Ba3HfFe2O9 [P-3m1], neutral oxygen interstitial, 30-atom cell / LDA+U / total spin magnetic moment of the cell: 16 Bohr magnetons / maximum local spin moment: 3.635 Bohr magnetons
MgZn3Si2O8 [Imm2], neutral oxygen vacancy (next to 1 Si and 3 Zn), 28-atom cell, from the pure elements / r²SCAN+D4 (remark: doubtful: it includes the strain energy of another functional's geometry) / E_form: 5.00 eV
Sn3PtS5Te3 [Cm] / N12 / density of states N(E) averaged over approximately E_F ± 0.4 eV: 0.226 states/eV per atom
V3Mo4 [R-3], tungsten substitutional on molybdenum (next to 2 Mo and 6 V), 1 in 16 / r2SCAN meta-GGA / a: 11.50 Å / cell length c: 5.323 Å / average distance from the dopant site to its 8 nearest neighbors: 2.672 Å / ΔV_atom/V_atom: 0.075 %
MgTa2Pd9 [P4/mmm] / DFT-LDA / density of states N(E) averaged over approximately E_F ± 0.4 eV: 0.490 states/eV per atom
WMo7 [P4/mmm], neutral antisite molybdenum on the tungsten sublattice, 32-atom cell, W-rich / r2SCAN meta-GGA / E_form: 0.02 eV
LiNaPb2Br5Cl [P1] / r2SCAN meta-GGA / V/N: 30.6 Å^3/atom
Mg5Y [R32], neutral antisite magnesium on the yttrium sublattice, 24-atom cell / r2SCAN meta-GGA / density of states N(E) averaged over approximately E_F ± 0.4 eV: 0.550 states/eV per atom
Co2AlSi, (110) film, about 8 Å thick (on the ordered crystal's own axes) / r2SCAN meta-GGA (remark: doubtful: the cells may be in different spin or electronic states, so their differences needn't come from the stated change) / work function φ: 5.00 eV
Nb2AuC [R-3m], neutral niobium vacancy, 28-atom cell, from the pure elements / WC (remark: doubtful: it includes the strain energy of another functional's geometry) / E_form: 4.12 eV
Y2PtAl [P4/mmm], (110) surface, 7.5 Å film / MACE-MPA-0 (machine-learned potential) / surface energy per unit area: 0.98 J/m²
SrCaIr2Si2 [P4mm], nickel substitutional on iridium, 1 in 8 / r²SCAN-L (remark: doubtful: it includes the strain energy of another functional's geometry) / ΔE_sub: 0.88 eV
PbZnSe2 [P6_3mc], atomically thin sheet, 1 layer / rev-vdW-DF2 / formation energy: -0.33 eV/atom
CsKLaBiSe4 [P2/m] / DFT (PBEsol) / bulk modulus K: 35 GPa
Fe2Si7GeAs3P5 [P1] / HSE06 hybrid DFT / calculated bandgap energy: 1.82 eV
Ta4WC5(001) [I4/mmm], 11.0 Å film / HSE06 hybrid DFT / density of states N(E) averaged over approximately E_F ± 0.2 eV: 0.279 states/eV per atom
ZnInNO [Pmc2_1], tin substitutional on indium, 1 in 8 / r2SCAN meta-GGA / calculated E_LUMO − E_HOMO: 0.000 eV
Y4CTe2(001) [C2/m], 7.3 Å film / r²SCAN+SOC (remark: doubtful: the average over energy may be far from the value at the Fermi level itself, and can even change the other way) / density of states N(E) averaged over approximately E_F ± 0.2 eV: 0.616 states/eV per atom
In3GaAs4 [P3m1] / HSE03 / calculated E_LUMO − E_HOMO: 0.186 eV
Li2CdSiO4 [Pmn2_1], antimony substitutional on silicon, 1 in 4 / WC (remark: doubtful: it includes the strain energy of another functional's geometry) / ΔE_sub: 5.91 eV
TiNb3Al8 [Cm] / r2SCAN meta-GGA / Ti–neighbour distance averaged over the 12 closest atoms: 2.837 Å / Nb–neighbour distance averaged over the 12 closest atoms: 2.848 Å
Fr2NaFeCl6(110) [Fm-3m], 7.3 Å film / HSE06 hybrid DFT / conduction band minimum below the vacuum level: 4.23 eV
CaV2O5 [Cmcm] / r²SCAN+D3(BJ) / V/N: 14.2 Å^3/atom
Hg2Ge2P3As [C2], nitrogen substitutional on phosphorus (site 2 of 2), 1 in 12 / HSE06 hybrid DFT / calculated largest E_g near the Fermi energy: 0.537 eV / calculated E_LUMO − E_HOMO: 0.537 eV
CaAg2Ge2 [I4/mmm], (100) surface, 8.6 Å film / DFT (PBEsol) (remark: doubtful) / density of states N(E) averaged over approximately E_F ± 0.2 eV: 0.477 states/eV per atom
CrN(11-20) [P6_3/mmc], 5.3 Å film / DFT-LDA / density of states N(E) averaged over approximately E_F ± 0.2 eV: 0.804 states/eV per atom / spin polarization ratio near the Fermi energy: 2.93 % / maximum local spin moment: 1.019 Bohr magnetons
Zr3RhGa5 [P-62m], (10-10) surface, 5.7 Å film / HISS / calculated bandgap energy: 0.00 eV
LaSeCl(100) [Pnma], 15.0 Å film / HSE06 hybrid DFT / conduction band minimum below the vacuum level: 4.31 eV
Ni4Au2CuAg2 [C2/m] / PBEsol+DMFT / maximum long-time d-shell magnetic moment in the paramagnetic phase: 0.442 Bohr magnetons / highest instantaneous on-site magnetic moment of the d electrons: 1.012 Bohr magnetons / mass enhancement m*/m: 2.694
Sr4Cr3O10 [I4/mmm], S substituting for O (site 4 of 4), 10% S / DFT (PBEsol) (remark: not the ground state) / density of states N(E) averaged over approximately E_F ± 0.4 eV: 0.452 states/eV per atom / spin polarization ratio near the Fermi energy: 82.61 % / total spin magnetic moment of the cell: 5.882 Bohr magnetons / maximum local spin moment: 1.693 Bohr magnetons
AgCu4(110) [P4/mmm], 7.6 Å film / DFT (PBEsol) / work function φ: 4.63 eV
RaO(11-20) [P6_3/mmc], 11.6 Å film / r2SCAN meta-GGA / surface energy per unit area: 0.54 J/m²